First-principles data

orthorhombic F$_{8}$OsRb$_{2}$ in Imm2
functional: r2SCAN shifted to the HSE06 gap+SOC
onset of direct absorption at 1 per μm: 5.60 eV
calculated onset above band gap: 2.66 eV
onset of direct absorption at 10 per μm: 6.99 eV
direct absorption at 589 nm: 0.00 per μm
efficiency of an ideal solar cell 0.5 μm thick by direct absorption: 0.4 %